{"formula": "amorphous In-Ga oxide (In:Ga = 1:5)", "case": "Ga atom (neighbours O at 1.84, 1.88, 1.94, 1.95 and 2.30 Å; nearest metal Ga at 2.81 Å; 4.32 Å from the defect) at an O vacancy with one H 3.0 Å away (charge 0; as H on metal; the missing O was bonded to 3 Ga; the metals nearest to the vacant site are Ga at 1.6 Å, Ga at 1.8 Å, Ga at 2.2 Å, Ga at 3.5 Å and Ga at 3.5 Å)", "xc": "r²SCAN", "remark": "not checked against measurements; a learned potential made the glass; this method's Ga and In couplings were 30 to 70% too small in two measured radicals; the isotropic part lacks core polarization; this form is never the stable one in HSE06", "⁶⁹Ga isotropic hyperfine coupling constant [MHz]": 76.0, "smallest-magnitude principal component of the ⁶⁹Ga HFC tensor [MHz]": 73.6, "⁶⁹Ga HFC tensor principal value of intermediate magnitude [MHz]": 74.1, "gallium-69 principal hyperfine parameter A of largest magnitude [MHz]": 80.4}
{"formula": "amorphous Ga-Zn mixed oxide with a molar Ga-to-Zn ratio of 1:2", "case": "Ga atom (neighbours O at 1.89, 1.91, 1.95, 1.98 and 1.99 Å; nearest metal Zn at 2.76 Å; 4.26 Å from the defect) at an O vacancy holding one H (charge 0; as H on metal; the missing O was bonded to 1 Ga and 3 Zn; nearest metals Ga at 2.0 Å, Zn at 2.0 Å, Zn at 2.3 Å, Zn at 2.4 Å and Ga at 3.6 Å)", "xc": "HSE06 on r2SCAN geometries", "remark": "not checked against measurements; a learned potential made the glass; this method's Ga and In couplings were 30 to 70% too small in two measured radicals; the isotropic part lacks core polarization; this form is never the stable one in HSE06", "⁶⁹Ga isotropic hyperfine coupling constant [MHz]": 31.4, "smallest-magnitude principal component of the ⁶⁹Ga HFC tensor [MHz]": 29.8, "⁶⁹Ga HFC tensor principal value of intermediate magnitude [MHz]": 30.1, "gallium-69 principal hyperfine parameter A of largest magnitude [MHz]": 34.2}
{"formula": "InGaZnO4 (amorphous, low density, 5.53 g/cm³)", "case": "Ga atom (neighbours O at 1.81, 1.84, 1.87 and 1.90 Å; nearest metal Zn at 3.18 Å; 4.14 Å from the defect) at an O vacancy holding one H (charge 0; as H on metal; the missing O was bonded to 4 In; nearest metals In at 2.2 Å, In at 2.3 Å, In at 2.6 Å, In at 2.7 Å and Ga at 3.6 Å)", "xc": "LAK on r2SCAN geometries", "remark": "not checked against measurements; a learned potential made the glass; the isotropic part lacks core polarization; this form is never the stable one in HSE06", "⁶⁹Ga isotropic hyperfine coupling constant [MHz]": 78.4, "smallest-magnitude principal component of the ⁶⁹Ga HFC tensor [MHz]": 74.5, "⁶⁹Ga HFC tensor principal value of intermediate magnitude [MHz]": 74.6, "gallium-69 principal hyperfine parameter A of largest magnitude [MHz]": 86.1}
{"formula": "amorphous In-Ga-Zn oxide (In:Ga:Zn = 1:3:6)", "case": "Ga atom (neighbours O at 1.83, 1.85, 1.87 and 1.97 Å; nearest metal In at 3.00 Å; 5.9 Å from the defect) at an O vacancy holding one H (charge 0; as H on metal; the missing O was bonded to 4 Zn; nearest metals Zn at 1.8 Å, Zn at 2.2 Å, Zn at 2.8 Å, Zn at 2.9 Å and In at 3.4 Å)", "xc": "r²SCAN", "remark": "not checked against measurements; a learned potential made the glass; it may ionize in a larger cell; this method's Ga and In couplings were 30 to 70% too small in two measured radicals; the isotropic part lacks core polarization; this form is never the stable one in HSE06", "⁶⁹Ga isotropic hyperfine coupling constant [MHz]": 71.2, "smallest-magnitude principal component of the ⁶⁹Ga HFC tensor [MHz]": 68.9, "⁶⁹Ga HFC tensor principal value of intermediate magnitude [MHz]": 69.1, "gallium-69 principal hyperfine parameter A of largest magnitude [MHz]": 75.7}
{"formula": "amorphous indium gallium zinc oxide with an atomic ratio of In:Ga:Zn = 2:3:1", "case": "Ga atom (neighbours O at 1.87, 1.87 and 1.99 Å; nearest metal Ga at 2.82 Å; 1.98 Å from the defect) with the most spin in its sphere at an O vacancy holding one H (charge 0; as H on metal; the missing O was bonded to 2 In and 2 Ga; nearest metals Ga at 2.0 Å, Ga at 2.0 Å, In at 2.5 Å, In at 2.5 Å and In at 3.5 Å)", "xc": "r²SCAN", "remark": "not checked against measurements; a learned potential made the glass; this method's Ga and In couplings were 30 to 70% too small in two measured radicals; the isotropic part lacks core polarization; this form is never the stable one in HSE06", "⁶⁹Ga isotropic hyperfine coupling constant [MHz]": 3165, "smallest-magnitude principal component of the ⁶⁹Ga HFC tensor [MHz]": 3087, "⁶⁹Ga HFC tensor principal value of intermediate magnitude [MHz]": 3089, "gallium-69 principal hyperfine parameter A of largest magnitude [MHz]": 3318}